compound	system	theory	remark	result
Mg diffusion along the Cu(111)/Si-terminated 3C-SiC(111) coincidence interface	matched at 13:9 surface cells, rotated by 13.9°, SiC strained by -1.4% and -1.4%	RPBE	the same calculation in r2SCAN missed its lab check; an idealized interface	migration barrier of the pair of substitutional Mg and a vacancy on Cu sites (along [-101]) 0.71 eV; migration barrier of the pair of substitutional Mg and a vacancy on Cu sites (along [1-21]) 0.71 eV
Mg diffusion along the coincidence interface of Cu(001) with TiN(001)	matched at 13:9 surface cells, rotated by 33.7°, TiN strained by 1.5% and 1.5%	RPBE	the same calculation in r2SCAN missed its lab check; an idealized interface	migration barrier of the pair of substitutional Mg and a vacancy on Cu sites (along [110]) 0.93 eV; migration barrier of the pair of substitutional Mg and a vacancy on Cu sites (along [-110]) 0.93 eV; migration barrier of the Mg interstitial or interstitialcy (along [110]) 1.48 eV; migration barrier of the Mg interstitial or interstitialcy (along [-110]) 1.48 eV
interfacial diffusion of Mg at the Cu(111)/TaN(0001) coincidence interface with Ta-terminated WC-type TaN	matched at 4:3 surface cells, rotated by 30°, TaN strained by -0.6% and -0.6%	r²SCAN	this method missed its lab check; an idealized interface	migration barrier of the pair of substitutional Mg and a vacancy on Cu sites (along [-101]) 0.91 eV; migration barrier of the pair of substitutional Mg and a vacancy on Cu sites (along [1-21]) 0.91 eV